{"compound": "amorphous Al2O3 film surface with an areal OH density of 7.2/nm²", "system": "reaction [C2H5O]* + HfCl4 → Cl* + [C2H5O]HfCl3 at a full inhibitor layer of ethanol (bound by EtOH + OH* → C2H5O* + H2O; 5.4 per nm²), 1.11 nm² cell", "method": "ωB97M-V//r2SCAN+rVV10", "remark": "not checked against measurements; one patch of a glass that a learned potential made; the slab has a lower form", "reaction energy from the separated reactants to the separated products [eV]": -0.32}
{"compound": "L12 MgAg3", "space_group": "Pm-3m, no. 221", "system": "r2SCAN structure", "method": "HSE06 + Boltzmann transport with a constant relaxation time", "remark": "the same calculation in r2SCAN missed its lab check on Hall coefficients for a constant mean free path", "ordinary Hall coefficient R_0 in the weak-field limit at 295 K (negative for electron-like carriers) [×10⁻¹⁰ m³/C]": -0.459}